First-principles data

Q: What does GGA-PBE give for Ti replacing Nb (TiNb) in NbTa2C3 [No. 12] (1 in every 5 substituted)?
A: The substitutional energy is -0.87 eV.

Q: What does PBE+D3(BJ) give for a neutral vacant Mo site (VMo) in MoWS3Se [No. 156] (24-atom supercell, elemental reference states)?
A: The E_f is 5.83 eV.

Q: What does DFT-LDA give for the (100) surface of Cd2Zn3Se4Te [Imm2] (8.5 Å film)?
A: The ionisation energy is 5.62 eV.

Task: estimate the r2SCAN+D4 result for a nanosheet of ordered BiBr0.5I2.5 [No. 8] (thickness of 2 layers) (remark: doubtful).
Answer: electron affinity χ 4.08 eV

Task: estimate the GGA-PBEsol result for NiRuSi2 (100) [No. 31] (t_film = 7.5 Å).
Answer: surface energy per unit area 2.28 J m⁻²

Task: estimate the PET-OMat-S (machine-learned potential) result for a neutral vacant As site (VAs) (site 1 of 6) in ordered Ga0.5Al0.5As [No. 156] (48-atom supercell, elemental reference states).
Answer: E_f 3.51 eV

Task: estimate the r2SCAN+rVV10 result for the (001) surface plane of stishovite (silicon dioxide) [No. 136] (t_film = 9.4 Å) (remark: doubtful: it includes the strain energy of another functional's geometry).
Answer: surface energy per unit area 3.25 J m⁻²
As measured, SiO2 (amorphous) has a mean surface energy of 0.26 J/m² (296 K, total surface energy, anhydrous, heat of solution).

Task: estimate the GGA-PBE result for GeSi3 [R3m].
Answer: lattice constant a 3.911 Å and unit-cell parameter c 19.16 Å

Q: What does GGA-PBEsol give for NiLiOS [No. 160]?
A: The electronic DOS in a window of about ±0.2 eV centered on the Fermi energy is 0.588 states/eV per atom and the average electron speed at the Fermi level is 2.736 10⁵ m/s.

Q: What does GGA-PBE give for N substituting for O in rutile HfO2 [P42/mnm] (12.5% N)?
A: The M_tot per cell is 1 μB and the maximum site-projected spin moment is 0.511 μB.

Task: estimate the RPBE result for AuCoGeSi (100) [No. 31] (t_film = 3.6 Å).
Answer: E_vac − EF 4.34 eV

Q: What does PET-MAD-S 1.6 (machine-learned potential) give for In2AlGa3N6 (10-10) [No. 157] (t_film = 14.8 Å)?
A: The surface energy per unit area is 1.61 J m⁻².